{"formula": "HfZr3Se6Te2", "sg": "P3m1", "case": "Bi substituting for Se (site 2 of 6), 1 in 18", "xc": "DFT (r2SCAN)", "remark": "doubtful: it includes the strain energy of another functional's geometry", "substitution energy [eV]": 2.97}
{"formula": "Sc4Ga3Ge", "sg": "Pmm2", "case": "Li substituting for Ga (site 1 of 3), 1 in 12", "xc": "hybrid DFT (HSE06)", "substitution energy [eV]": 2.10}
{"formula": "KLaFe2O6", "sg": "#123", "case": "Mn_Fe defect, sublattice concentration 1/8", "xc": "DFT (r2SCAN)", "substitution energy [eV]": -1.62}
{"formula": "BaRh3Ge2", "sg": "#191", "case": "Al_Ge defect, sublattice concentration 1/12", "xc": "optPBE-vdW", "remark": "doubtful: it includes the strain energy of another functional's geometry", "substitution energy [eV]": -0.26}
{"formula": "Hf3Ta4NbC8", "sg": "Cm", "case": "O substituting for C (site 2 of 8), 1 in 24", "xc": "DFT-PBEsol", "substitution energy [eV]": -3.45}
{"formula": "Sn5Te7", "sg": "#164", "case": "Bi_Sn defect (site 2 of 3), sublattice concentration 1/15", "xc": "rVV10", "substitution energy [eV]": 0.03}
{"formula": "As5P", "sg": "#39", "case": "Se_P defect, sublattice concentration 1/6", "xc": "vdW-DF-cx", "remark": "doubtful: it includes the strain energy of another functional's geometry", "substitution energy [eV]": 0.13}
{"formula": "Y4IrTe3", "sg": "#65", "case": "La_Y defect (next to 2 Ir and 4 Te), sublattice concentration 1/16", "xc": "SevenNet-0 (machine-learned potential)", "substitution energy [eV]": -0.16}
{"formula": "Ba2Mg17", "sg": "#166", "case": "K_Ba defect, sublattice concentration 1/4", "xc": "MS2", "remark": "doubtful: it includes the strain energy of another functional's geometry", "substitution energy [eV]": 1.37}
{"formula": "SrAuAs", "sg": "P63/mmc", "case": "S substituting for As, 1 in 8", "xc": "MS-PBEl", "substitution energy [eV]": 0.52}
{"formula": "Mg3Sc2Au2Zn", "sg": "#115", "case": "Ni_Zn defect, sublattice concentration 1/4", "xc": "r²SCAN+rVV10", "substitution energy [eV]": 0.33}
{"formula": "KBe₂BO₃F₂", "sg": "R32", "case": "Rb dopant on a K site, 1/4 substitution", "xc": "DFT (r2SCAN)", "substitution energy [eV]": 0.00}
{"formula": "SrCuInS3", "sg": "#63", "case": "I_S defect (5-fold site), sublattice concentration 1/18", "xc": "r²SCAN+SOC", "remark": "doubtful: it includes the strain energy of another functional's geometry", "substitution energy [eV]": 1.11}
{"formula": "MnNi3S4", "sg": "#215", "case": "Cr_Mn defect, sublattice concentration 1/4", "xc": "DFT-PBEsol", "substitution energy [eV]": -0.07}
{"formula": "InGaZnO4", "sg": "#160", "case": "Ge_Zn defect, sublattice concentration 1/4", "xc": "r²SCAN+SOC", "substitution energy [eV]": 2.52}
{"formula": "L10 CoPt", "sg": "P4/mmm", "case": "Bi substituting for Co, 1 in 16", "xc": "hybrid DFT (HSE06)", "remark": "doubtful: it includes the strain energy of another functional's geometry", "substitution energy [eV]": 0.03}
{"formula": "KAgCdSe2", "sg": "#2", "case": "Cu_Ag defect (site 2 of 2), sublattice concentration 1/6", "xc": "hybrid DFT (HSE06)", "remark": "doubtful: it includes the strain energy of another functional's geometry", "substitution energy [eV]": -0.16}
{"formula": "MgHg3Zn2Te6", "sg": "#156", "case": "Al_Hg defect (site 1 of 3), sublattice concentration 1/9", "xc": "r²SCAN+D3(BJ)", "remark": "doubtful", "substitution energy [eV]": -0.09}
{"formula": "Ti6IrBi", "sg": "#200", "case": "Cu_Ir defect, sublattice concentration 1/4", "xc": "DFT-PBEsol", "substitution energy [eV]": 1.87}
{"formula": "Ni3Sn", "sg": "#139", "case": "Al_Sn defect, sublattice concentration 1/8", "xc": "PET-OMat-S (machine-learned potential)", "substitution energy [eV]": -0.88}
{"formula": "CaMgSc4O8", "sg": "#160", "case": "Ag_Ca defect, sublattice concentration 1/4", "xc": "r²SCAN+rVV10", "substitution energy [eV]": 6.75}
{"formula": "Al6C3N2", "sg": "#166", "case": "Ga_Al defect (next to 3 C), sublattice concentration 1/24", "xc": "DFT-PBEsol", "substitution energy [eV]": 1.10}
{"formula": "Nb2O5", "sg": "#2", "case": "Sn_Nb defect, sublattice concentration 1/8", "xc": "PET-OMat-S (machine-learned potential)", "substitution energy [eV]": 5.05}
{"formula": "chalcopyrite MgSiAs2", "case": "Se_Si defect, sublattice concentration 1/8", "xc": "r²SCAN+rVV10", "remark": "doubtful: it includes the strain energy of another functional's geometry", "substitution energy [eV]": 2.25}